When Ag2CuAl9 (space group P-3m1) is calculated with HSE06 hybrid DFT, the computed VBM–CBM gap is 0.00 eV.
We ran PET-OMat-S (machine-learned potential) on trigonal Zn2MgS2Se (space group #156) (+1% biaxial strain in the (0001) plane, other dimensions held) and found that its E(ε) − E(0) is 1.923 meV atom⁻¹ and its mean in-plane stress (negative in compression) is 1.349 GPa.